Calculated properties

## HBr on fluorinated hexagonal La2O3(0001) exposing 15.0 F per 100 Å², coverage 0.83 per nm², reacted: split into Br (on La) and H (on F), 1 Br-H bond opened
RPBE-D3//r2SCAN+rVV10 results
remark: not checked against measurements; one of several forms of this termination; the surface is metastable, as it has a lower form; other products may be lower
ΔE_ads, reactive, from the gas phase (exothermic < 0): -0.40 eV

## ethyl thiol on an unpassivated niobium (110) surface, coverage 0.81 per nm², reacted: split into C2H5S (on Nb) and H (on Nb), 1 S-H bond opened
vdW-DF2 results
remark: the same calculation in r2SCAN+rVV10 missed its lab check; other products may be lower
ΔE_ads, reactive, from the gas phase (exothermic < 0): -3.16 eV

## MoF6 on Si0.5Ge0.5(100) whose Si–Ge dimers carry OH on Si and H on Ge, alternating sides along the row, coverage 0.82 per nm², reacted: split into MoF5 (on Ge) and F (on Si), 1 Mo-F bond opened
RPBE-D3//r2SCAN+rVV10 results
remark: not checked against measurements; one random arrangement of the alloy; other products may be lower
ΔE_ads, reactive, from the gas phase (exothermic < 0): -0.90 eV

## MoCl5 adsorbed on GaN(0001), with OH on three in four of the top Ga atoms and H2O on the rest, coverage 0.95 per nm², reacted: split into MoOCl4 (with O from the surface, unbound) and Cl (on Ga), 1 Mo-Cl bond opened
rev-vdW-DF2//r2SCAN+rVV10 results
remark: not checked against measurements; the slab has an unscreened polarization field; the surface is metastable, as it has a lower form; other products may be lower
ΔE_ads, reactive, from the gas phase (exothermic < 0): -2.08 eV

## O2/Ru(10-10), clean surface, coverage 1.09 per nm², reacted: split into 2 × O (on Ru), 1 O-O bond opened
r2SCAN+rVV10 results
remark: this method missed its lab check; other products may be lower
ΔE_ads, reactive, from the gas phase (exothermic < 0): -5.92 eV

## SiF4 on clean β-Si3N4(0001), coverage 0.67 per nm², reacted: split into SiF3 (on N and Si) and F (on Si), 1 Si-F bond opened
ωB97M-V//r2SCAN+rVV10 results
remark: not checked against measurements; the surface is metastable, as it has a lower form; other products may be lower
ΔE_ads, reactive, from the gas phase (exothermic < 0): -4.14 eV

## CF2 on AlN(10-10) capped by one F per surface Al and one H per surface N, coverage 1.08 per nm², reacted: CF3 (with F from the surface, on Al)
HSE06-D3//r2SCAN+rVV10 results
remark: not checked against measurements; other products may be lower
ΔE_ads, reactive, from the gas phase (exothermic < 0): -0.52 eV

## HBr adsorbate on hydroxylated α-phase Al2O3(1-102) with surface densities of 4.1 nm⁻² terminal OH and 4.1 nm⁻² bridging OH, coverage 0.82 per nm², reacted: split into Br (on Al) and H (on O), 1 Br-H bond opened
HSE06-D3//r2SCAN+rVV10 results
remark: not checked against measurements; other products may be lower
ΔE_ads, reactive, from the gas phase (exothermic < 0): -2.23 eV

## SiH3(NiPr2) on fluorinated rutile SnO2(110) (4.7 terminal F and 4.7 bridging F per nm²), coverage 0.78 per nm², reacted: its Si on 2 F, rearranged, and in the adsorbate 1 Si-H bond opened and 1 N-H bond formed
RPBE-D3//r2SCAN+rVV10 results
remark: not checked against measurements; electrons probably enter the slab's conduction band, so it's sensitive to the cell and method; depends on the slab's thickness; other products may be lower
ΔE_ads, reactive, from the gas phase (exothermic < 0): -3.49 eV

## HBr on the monoclinic ZrO2(-111) facet, hydroxylated with 2.3 terminal and 2.3 bridging OH per nm² and carrying 2.3 H2O per nm², coverage 0.75 per nm², reacted: split into Br (on Zr) and H (on O), 1 Br-H bond opened
r2SCAN+rVV10 results
remark: not checked against measurements; other products may be lower
ΔE_ads, reactive, from the gas phase (exothermic < 0): -1.73 eV

## WCl5 on clean β-Ga2O3(010), coverage 0.73 per nm², reacted: split into WCl4 (on Ga and O) and Cl (on Ga), 1 W-Cl bond opened
r2SCAN+rVV10 results
remark: not checked against measurements; the surface is metastable, as it has a lower form; other products may be lower
ΔE_ads, reactive, from the gas phase (exothermic < 0): -5.15 eV

## ClF3/Pd(111), clean surface, coverage 0.95 per nm², reacted: split into Cl (on Pd) and 3 × F (on Pd), 3 Cl-F bonds opened
vdW-DF2 results
remark: the same calculation in r2SCAN+rVV10 missed its lab check
ΔE_ads, reactive, from the gas phase (exothermic < 0): -6.17 eV